α-cristobalite SiO2(101) with 4.9 single silanols per nm², reaction O-Ti(C5Me5)(OMe)2* + O3 → O-Ti(OMe)2(C5Me5O3)* (oxidant's insertion; following O-H* + Ti(C5Me5)(OMe)3 → O-Ti(C5Me5)(OMe)2* + MeOH; the grafted Ti is bonded to one O of the surface), 1.63 nm² cell / RPBE//r2SCAN+rVV10 (remark: not checked against measurements) / adsorption energy before reaction (negative if bound): 0.01 eV / reaction energy ΔE, separated reactants → product: 0.07 eV
Ge(111) with one H on each top Ge atom, etch step (*Ge)SiH2Cl + H(g) → *Ge• + SiH3Cl(g) (H• breaking the last Si-Ge back bond, from the Si side), periodic surface cell, 1.25 nm² in area / rev-vdW-DF2//r2SCAN+rVV10 (remark: not checked against measurements) / adsorption energy before reaction (negative if bound): -0.04 eV / energy of the separated products relative to the separated reactants: -1.29 eV / reaction energy before product desorption, relative to the separated reactants: -1.54 eV / reaction energy of the product desorption step: 0.25 eV
Si(100)-2×1 fully terminated by H–Si–Si–H dimers, reaction Si-H* + GaMe3 → Si-Me* + GaHMe2 (ligand's swap with surface hydrogen), simulation box cross-sectional area: 1.18 nm2 / HSE06-D3(BJ)//r2SCAN+rVV10 with a ωB97M-V cluster correction (remark: not checked against measurements) / reactant adsorption energy (negative if bound): -0.48 eV / E$_{rxn}$ (non-interacting reactants to non-interacting products): -0.10 eV / ΔE (separated reactants → adsorbed products, before desorption): -0.61 eV / energy cost of releasing the product molecule from the surface into the gas phase: 0.51 eV